| Crystal | Case | Method | Remark | Molybdenum 3d5/2 electron binding energy below the Fermi level after calibration against a single experimental peak [eV] | Mo 3d5/2 binding energy shift relative to the substrate peak [eV] | Initial-state contribution to the Mo 3d5/2 core-level shift relative to the substrate peak [eV] | Final-state relaxation term in BE(Mo 3d5/2) − BE(substrate Mo 3d5/2) [eV] |
|---|---|---|---|---|---|---|---|
| Mo(110) slab with a p(2×1) array of O adatoms in threefold-coordinated hollows (½ monolayer) | surface Mo atom (bonded to 2 O and 10 Mo, and to Cl of the adsorbate; 1.1 Å below the adsorbate-free surface's top heavy atom) beside reacted HCl (split into Cl (on Mo) and H (on Mo)), coverage 0.89 × 10¹⁴ cm⁻² | r2SCAN ΔSCF on r2SCAN+rVV10 geometries | other products may be lower | 228.34 | 0.45 | 0.57 | -0.12 |